First-principles data

crystal, symmetry, system, theory, remark, result
otherwise H-covered Si(001)-2×1 with unrebonded SB steps, -, "reaction GeH2(g) → GeH2* (addition to dangling bonds; the Ge atom bridges the two sites) at two neighbouring atoms of a step's edge (bare Si and bare Si), 4.73 nm² cell", rev-vdW-DF2//r²SCAN+rVV10, not checked against measurements, product energy referenced to the separated reactants -3.20 eV
reaction Ir(MeCp)(cod)* + O* → Ir(cyclo[CCH2CH2CHCHCH2CH2CH])(MeCp)* + OH* on Ir(111), -, "cod: 1,5-cyclooctadiene", rev-vdW-DF2, this method puts whole depositions too far uphill, reaction energy with each species adsorbed separately -2.38 eV
"clean Si(001)-2×1, with its top layer of Sb", -, "neutral As atom on Si's site, 2.36 nm² cell", RPBE//r²SCAN+rVV10, r2SCAN+rVV10 missed its lab check; includes a rearrangement of the surface, "segregation energy from the ninth to the third atomic layer (under a dimer row), negative if favourable 0.02 eV"
amorphous hydrogenated silicon carbide (a-SiC:H) containing 42 at.% hydrogen (Si₄₀C₄₄H₆₀ model), -, "reaction Si-CH3 + HCl → Si-Cl + CH4 of one molecule with one Si-CH3 bond, at one 1.87 Å bond picked for a low transition state, with the attacked Si bonded to 1 H and 3 C, and the leaving C to 3 H and 1 Si at angles of 107°, 112° and 114° to the bond, before the molecule comes", r²SCAN+rVV10, the glass is a bond-switching model, net atomic charge on the attacked Si (Bader) 2.70 e; net Bader charge on the departing C -0.74 e
"TiN(111), with a full layer of NH in the places of the next N", -, "reaction N-H* + HfCl4 → N-HfCl3* + HCl, 0.93 nm² cell, gas at 10 Pa", transition-state theory on optB88-vdW//r²SCAN+rVV10, r2SCAN+rVV10 missed its lab check on sticking probabilities, Arrhenius activation energy referenced to the adsorbed state at 250 °C 0.28 eV; decadic logarithm of the rate coefficient in s⁻¹ for reaction out of the adsorbed state at 250 °C 10.2; log10 of the reverse rate constant in s⁻¹ at 250 °C 6.5; log10 of the reaction probability at 250 °C 0.0
Cl substituting for W at the coincidence interface of tetragonal WSi2(110) with Si-terminated 3C-SiC(111), -, "solute coverage 1 atom per 0.71 nm², 4:9 coincidence cell, 0.2° rotation, SiC strained -1.7% and -2.5%", RPBE, "not checked against measurements; an idealized interface, with no sites tried inside the SiC; the solute relaxes over 1 Å off that site", impurity segregation energy at the most favourable site with respect to a substitutional lattice site in bulk WSi₂ (negative = exothermic) -3.45 eV
defect complex of Sn_Ga and H near the interface of amorphous HfO₂ on amorphous InGaZnO₄, -, 6.2 angstroms inside the InGaZnO₄ (amorphous) from interface 1, TASK, one site in one model; one charge is only metastable; the glass itself may hold the carrier; the same calculation in HSE06 missed its lab check, "ε(+2/+1) − E_VBM, a-InGaZnO₄ 3.03 eV"
stack of SiO2 on Si0.75Ge0.25(001) strained to Si, -, at interface 2, HSE06 hybrid DFT, one small model of the interface; the alloy is an ordered stand-in; this method missed its lab check, "valence band edge of Si₀.₇₅Ge₀.₂₅ relative to that of amorphous SiO₂ 4.38 eV; conduction-band discontinuity ΔEc, amorphous SiO₂ minus Si₀.₇₅Ge₀.₂₅ 2.17 eV"
a-InGaZnO₄ (cooling rate 3 K/ps), -, "Zn atom (neighbours O at 1.90, 1.92, 1.95 and 2.12 Å; nearest metal Zn at 2.82 Å; 2.53 Å from the defect) at interstitial H (charge +1; as a hydroxyl; nearest metals Zn at 2.4 Å, Zn at 2.5 Å, In at 2.6 Å, Ga at 2.9 Å and In at 3.0 Å)", r²SCAN ΔSCF, "not checked against measurements; a learned potential made the glass; includes a lasting rearrangement of the glass; without the cell's charged background, about 0.2 eV higher per unit of positive charge", Zn 2p core-level binding energy shift relative to the Zn average in the defect-free film 0.29 eV
As substituting for Si at the coincidence interface of C54 TiSi2(001) with bcc Ta(110), -, "one solute per 1.18 nm² of interface, 6:15 commensurate surface cells, twist angle 10.7°, in-plane strains of 1.6% and 0.2% in Ta, axes chosen so that a < b < c", r2SCAN meta-GGA, "not checked against measurements; an idealized interface, with no sites tried inside the Ta; the conductor would break within itself first", free-surface segregation energy from a substitutional site in bulk TiSi2 (negative if bound) (solute on the Ta fracture surface) -1.28 eV
Ni₂ZrAl, #225, "(001) single crystal, transport along [110], fully diffuse surface scattering (p = 0)", RPBE + a Boltzmann size-effect model, not checked against measurements; its bulk resistivity comes from a calculation that missed its lab check; the lattice has imaginary phonons at 295 K in one or more functionals, "line resistivity at 295 K (5 nm CD, aspect ratio 1) 80.6 micro-ohm cm; line resistivity at 295 K (10 nm CD, aspect ratio 1) 69.2 micro-ohm cm; line resistivity at 295 K (20 nm CD, aspect ratio 1) 64.0 micro-ohm cm"
bare (001)-oriented monoclinic WO₃ surface, -, "ordered monolayer of the thiol C11H22S (R-SH → RS* + H*, R = undec-10-enyl, H* on a surface anion)", rev-vdW-DF2, "this kind of calculation missed its lab check; at one density or more, protons moved, so the layer isn't quite the equation's product", packing density with the lower energy per molecule (1.84 vs. 3.69) 3.69 molecules/nm²
tetragonal germanium(IV) oxide, -, "Na interstitial (Naᵢ), at the lowest point of the migration energy curve", HSE06 hybrid DFT, not checked against measurements, "lowest principal value of the elastic dipole tensor for q = +1, EF = E_VBM (positive = expansive) 6.9 eV; middle of the three eigenvalues of the elastic dipole P, charge state q = +1, Fermi level pinned at the VBM, P > 0 for expansion 18.5 eV; largest elastic dipole eigenvalue at charge +1, Fermi energy at the valence-band maximum (positive if the lattice expands) 27.5 eV"
Ta located at the Σ7 (321)[1̄11] symmetrical tilt grain boundary in body-centred cubic Mo, -, 1 solute atom per 0.93 nm², DFT (PBEsol), only its sign in r2SCAN was checked against measurements, "change in Griffith work of interfacial separation per solute atom (Rice-Wang, negative if embrittling), solute at the energetically preferred site on either fracture surface 0.20 eV"
wurtzite polymorph of AlN, -, "(0001) epitaxial film, in-plane biaxial strain +3%", DFT-LDA, the same calculation in r2SCAN+rVV10 missed its lab check, "ε∞,⊥ 4.54; electronic dielectric constant along [0001] 4.72"
interfacial Co at coincident Ru(0001)/TiN(001), -, "substituting for Ru 1.2 Å from the interface plane, one solute atom per 1.01 nm², matched at 16:11 surface cells, rotated by 4.3°, TiN strained by 3.1% and -0.2%", r2SCAN meta-GGA, "not checked against measurements; an idealized interface, with no sites tried inside the TiN", impurity segregation energy with respect to the substitutional position in bulk Ru (negative = attractive) -0.46 eV